{"compound": "La3RhGe", "space_group": "Pnma", "method": "r2SCAN meta-GGA", "mean Bader basin volume (La) [Å³]": 26.1, "mean Bader basin volume (Rh) [Å³]": 31.2, "mean Bader basin volume (Ge) [Å³]": 35.8}
{"compound": "HgNaSb", "space_group": "P63mc", "method": "r²SCAN+rVV10", "mean Bader basin volume (Na) [Å³]": 9.6, "mean Bader basin volume (Hg) [Å³]": 30.4, "mean Bader basin volume (Sb) [Å³]": 36.8}